First-principles data

We ran r2SCAN+D4+SOC on AlIn4P2As3 (Cm) and found that its electron band mass is 0.06 m₀.
When a free-standing 2D crystal of GaIn3Se4 (Cm) (1 layer) is calculated with DFT-LDA, the electron band mass is 0.16 m₀.
We ran rVV10 on a free-standing 2D crystal of HfSeH2 (R-3m) (3 layers) and found that its electron band mass is 0.62 m₀.
We ran r2SCAN+D3(BJ) on Zr4Se2TeS5 (Cm) and found that its electron band mass is 0.48 m₀.
When Al2Si2S5O (Cm) is calculated with BEEF-vdW (remark: doubtful), the electron band mass is 0.61 m₀.
We ran r2SCAN meta-GGA on PbGe2Br6 (C2/m) and found that its electron band mass is 0.42 m₀.
When Al2Ga4As5P (C222) is calculated with DFT (PBEsol), the electron band mass is 0.07 m₀.
We ran TASK on Na2AgCl3 (I4/mmm) and found that its electron band mass is 0.49 m₀.
When beta-arsenic telluride (R-3m) is calculated with MVS, the electron band mass is 0.16 m₀. As measured, As2Te3 (C2/m) has an electron mass of 0.36 m_e (300 K).
When ZrBi3Ag2NaS8 (C2/m) is calculated with r2SCAN meta-GGA (remark: doubtful), the electron band mass is 0.26 m₀.
We ran r2SCAN meta-GGA on Ge2Mg2Se3Te (Cm) and found that its electron band mass is 0.34 m₀.
We ran r2SCAN+D3(BJ) on Pd2ZrO6 (P-31m) (remark: doubtful) and found that its electron band mass is 0.85 m₀.